DFT results

Crystal	Space group	Theory	Perceptual lightness L*	CIELAB a* (+ red, − green)	CIELAB b*	Chroma C*
VP2	C2/m	r2SCAN	74	0.00	-1	1
MoAlSi	P3$_2$12	r2SCAN	71	1	-1	1
Th$_2$Al$_2$Se	R-3m	r2SCAN+rVV10	74	4	0.00	4
Ca$_2$PdH$_6$	I4/mmm	r2SCAN	83	-10	30	31